We ran HSE06 on r2SCAN geometries on the (0001) intrinsic stacking fault with ...ABABCBCB... stacking in silicon carbide in P63mc (image separation of 48 Å) (remark: a shift away from the gap comes only from the repetition) and found that its calculated band gap narrowing is -0.040 eV, its valence band edge relative to the perfect crystal's is 0.011 eV and its conduction band edge relative to the perfect crystal's is 0.050 eV.